An O atom (bonded to Mo) of intact adsorbed MoO2Cl2 on clean diamond(100)-(2×1) surface with symmetric dimers (adsorbed at an areal density of 0.99/nm²) was studied in r²SCAN+rVV10 (remark: partly dissociated, with a bond stretched by over 18%), where its internuclear distance of the oxygen-molybdenum bond equals 1.66 angstrom and its height relative to the topmost heavy atom of the surface before adsorption equals 2.7 angstrom.